Computed values

trigonal Au₄Ga₃Sb₃(101̄0) in P3m1, No. 156; DFT-r2SCAN; surface energy: 0.5 J m-2
Bi4TeS5 in Cm, (20-1) surface; r2SCAN+rVV10; surface energy: 0.4 J m-2
Ca2Al2O5 in Ima2, (010) surface; DFT-r2SCAN; surface energy: 1.6 J m-2
tetragonal AgCdInSe₃(106) in I4̄2d, No. 122; r2SCAN+rVV10; surface energy: 0.5 J m-2
rhombohedral Pb₄SnTeS₄(101̄7) in R3m, No. 160; DFT-r2SCAN; surface energy: 0.2 J m-2
monoclinic Co₂Al₉(111) in P2₁/c, No. 14, non-spin-polarized; DFT-r2SCAN; surface energy: 1.4 J m-2
half-Heusler LiMgAs(211); r2SCAN+rVV10; surface energy: 1.0 J m-2
monoclinic SrLaO₂(O₂) in Cm, No. 8, (010) slab; r2SCAN+rVV10; surface energy: 0.9 J m-2
tetragonal AgHg₂InTe₄(101) in I4̄, No. 82; r2SCAN+rVV10; surface energy: 0.4 J m-2
tetragonal Zr₃As(210) in P4₂/n, No. 86; r2SCAN+rVV10; surface energy: 2.0 J m-2
cubic hafnium tungstate(111); DFT-r2SCAN; surface energy: 0.7 J m-2
rhombohedral W₉C₄(101̄1) in R32, No. 155; DFT-r2SCAN; surface energy: 2.9 J m-2